| Compound | Space group | Functional | Calculated direct gap E_g^dir [eV] | Calculated band gap with SOC [eV] |
|---|---|---|---|---|
| ZnBe2Te3 | Cc, #9 | HSE | 3.12 | 2.44 |